{"formula": "Ruddlesden-Popper TiSr2O4", "sg": "I4/mmm", "case": "(100) facet, t_film = 7.7 Å", "xc": "hybrid DFT (HSE06)", "ionization potential [eV]": 4.79}
{"formula": "γ-PdCl2", "case": "two-dimensional (2D) nanosheet, 4-layer-thick film", "xc": "rev-vdW-DF2", "ionization potential [eV]": 6.41}
{"formula": "SiBiTe3", "sg": "P-31m", "case": "two-dimensional (2D) nanosheet, 2-layer-thick film", "xc": "r²SCAN+rVV10", "ionization potential [eV]": 5.30}
{"formula": "BiBr3", "sg": "P21/c", "case": "sheet, 1 layer", "xc": "rev-vdW-DF2", "ionization potential [eV]": 7.34}
{"formula": "InGa4N2As3", "sg": "R3m", "case": "(11-20) surface, 3.7 Å film", "xc": "hybrid DFT (HSE06)", "ionization potential [eV]": 5.93}
{"formula": "ScLuS2Br2", "sg": "Pmm2", "case": "two-dimensional (2D) nanosheet, 1 layer thick", "xc": "r²SCAN+D3(BJ)", "remark": "doubtful", "ionization potential [eV]": 7.05}
{"formula": "SnGe3", "sg": "I-42d", "case": "(110) surface, 8.3 Å film, hydrogen-capped", "xc": "DFT (r2SCAN)", "ionization potential [eV]": 4.58}
{"formula": "NaBGeO4", "sg": "I-4", "case": "(100) surface, 12.1 Å film", "xc": "vdW-DF-cx", "ionization potential [eV]": 6.44}
{"formula": "ordered Ge0.4Si0.6", "sg": "C2/c", "case": "(001) facet, H-capped slab of thickness 9.3 Å", "xc": "DFT-PBEsol", "ionization potential [eV]": 4.78}
{"formula": "ZrS2", "case": "point defect Se_S in a sheet, 2.08% Se doping", "xc": "DFT (r2SCAN)", "ionization potential [eV]": 6.79}
{"formula": "Si2Se", "case": "two-dimensional (2D) nanosheet", "xc": "hybrid DFT (HSE06)", "ionization potential [eV]": 5.21}
{"formula": "Na3BrI2", "sg": "Immm", "case": "(001) facet, t_film = 13.3 Å", "xc": "HSEsol", "ionization potential [eV]": 6.45}